## SrTaIr (P4/nmm)
HSE06 hybrid DFT results
formation energy: -0.43 eV per atom